compound	system	method	remark	result
splitting in aqueous solution, by the F⁻ anion with the NH4⁺ cation, of the Si–N bond in the Si(OH)3-NH2 cluster used to model silicon nitride	3 additional explicit water molecules, 1 M preassociated etchant, associative pathway	PBE0-D3(BJ)/SMD//B3LYP-D4	this method missed its lab check; the change with temperature is unreliable; ωB97M-V's Si-N barriers are far below those from measured etch rates	base-10 logarithm of the per-bond Eyring rate in s⁻¹ at 80 °C and a pre-associated etchant concentration of 1 mol L⁻¹ 5.0
the aqueous cleavage of the Si-O bond of Si(OH)F2-OSiH3 (a cluster model of SiO2) by H3PO4 with H3O⁺	3 further explicit waters, etchant at 1 mol/L, its parts already together, associative path	LC-ωPBE-D3(BJ)/SMD//B3LYP-D4	this method missed its lab check; the change with temperature is unreliable	base-10 logarithm of the per-bond Eyring rate in s⁻¹ at 80 °C and a pre-associated etchant concentration of 1 mol L⁻¹ 3.0; base-10 logarithm of the per-bond Eyring rate in s⁻¹ at 160 °C and a pre-associated etchant concentration of 1 mol L⁻¹ 3.0
the aqueous cleavage of the Si-F bond of Si(SiH3)3-F (a cluster model of silicon after a halogen's etch) by HO2⁻ (keeping its O-O bond)	3 further explicit waters, etchant at 1 mol/L, associative path	r²SCAN-D4/SMD//B3LYP-D4	this method missed its lab check; the change with temperature is unreliable	log10 of the Eyring rate constant per bond (s⁻¹) at 80 °C and 1 M etchant 6.3
aqueous cleavage of the Si-O bond of Si(OSiH3)2(SiH3)-OSiH3 (a cluster model of silicon's native oxide) by HF with H3O⁺	3 additional explicit water molecules, 1 M preassociated etchant, associative pathway	LC-ωPBE-D3(BJ)/SMD//B3LYP-D4	this method missed its lab check; the change with temperature is unreliable	base-10 logarithm of the per-bond Eyring rate in s⁻¹ at 80 °C and a pre-associated etchant concentration of 1 mol L⁻¹ 1.6
rupture of the Si–O bond of the HSQ model compound SiH2(OSiH3)–OSiH3 by the F⁻ anion in aqueous media	explicit solvation by 3 further H2O, 1 mol dm⁻³ etchant, by an associative mechanism	ωB97M-V/C-PCM//B3LYP-D4	this method missed its lab check; the change with temperature is unreliable; rough, as its top isn't a saddle	log10 of the Eyring rate constant per bond (s⁻¹) at 80 °C and 1 M etchant -6.1
aqueous cleavage of the Si-Cl bond of Si(OSiH3)(OH)2-Cl (a cluster model of SiO2 with leftover Cl) by HF	explicit solvation by 3 further H2O, 1 mol dm⁻³ etchant, by an associative mechanism	LC-ωPBE-D3(BJ)/SMD//B3LYP-D4	this method missed its lab check; the change with temperature is unreliable	log10 of the Eyring rate constant per bond (s⁻¹) at 80 °C and 1 M etchant 4.6
H3O⁺-mediated hydrolytic cleavage of the Si–Si bond in the silicon model cluster Si(SiH3)2(OH)-SiH3 in aqueous acid	3 extra explicit H2O, [etchant] = 1 M, direct route, no adduct	PBE0-D3(BJ)/SMD//B3LYP-D4	this method missed its lab check; the change with temperature is unreliable; probably too high, as the hydronium must stay beside the bond	log10 of the Eyring rate constant per bond (s⁻¹) at 80 °C and 1 M etchant -12.6; log10 of the Eyring rate constant per bond (s⁻¹) at 160 °C and 1 M etchant -9.9
HF-induced Si–C bond rupture in Si(OH)2F-CH2SiH3 (a molecular model of SiC or SiCO) in aqueous media	3 extra explicit H2O, [etchant] = 1 M, direct route, no adduct	DLPNO-CCSD(T)/CBS//B3LYP-D4 plus ωB97M-V/SMD solvation	this method missed its lab check; the change with temperature is unreliable	log10 of the Eyring rate constant per bond (s⁻¹) at 80 °C and 1 M etchant -12.7
Si-N hydrolysis step in acidic wet etching of SiCN (modeled by the Si(CH3)(OH)2-NHSiH3 cluster) with aqueous H3O⁺	explicit solvation by 3 further H2O, 1 mol dm⁻³ etchant, by an associative mechanism	PBE0-D3(BJ)/SMD//B3LYP-D4	this method missed its lab check; the change with temperature is unreliable; ωB97M-V's Si-N barriers are far below those from measured etch rates	log10 of the Eyring rate constant per bond (s⁻¹) at 80 °C and 1 M etchant 4.7; log10 of the Eyring rate constant per bond (s⁻¹) at 160 °C and 1 M etchant 4.3
aqueous wet-etch step in which HF breaks the Ge-H bond of GeH(GeH3)F-H (a cluster model for germanium)	explicit solvation by 3 further H2O, 1 mol dm⁻³ etchant, by an associative mechanism	r²SCAN-D4/SMD//B3LYP-D4	this method missed its lab check; the change with temperature is unreliable; ωB97M-V's barriers for Ge and SiGe are far above those from measured etch rates	log10 of the Eyring rate constant per bond (s⁻¹) at 80 °C and 1 M etchant -4.1
aqueous cleavage of the Si-C bond of Si(OH)3-CH2SiH3 (a cluster model of SiC or SiCO) by F⁻ with NH4⁺	3 additional explicit water molecules, 1 M preassociated etchant, associative pathway	r²SCAN-D4/SMD//B3LYP-D4	this method missed its lab check; the change with temperature is unreliable	base-10 logarithm of the per-bond Eyring rate in s⁻¹ at 80 °C and a pre-associated etchant concentration of 1 mol L⁻¹ -7.7
aqueous cleavage of the Si-Si bond of SiH-Si at a corner of a ten-atom cage cut from silicon and capped with H, as on a (111) face (a cluster model of silicon) by HF	explicit solvation by 3 further H2O, 1 mol dm⁻³ etchant, by an associative mechanism	r²SCAN-D4/SMD//B3LYP-D4	this method missed its lab check; the change with temperature is unreliable	log10 of the Eyring rate constant per bond (s⁻¹) at 80 °C and 1 M etchant -7.6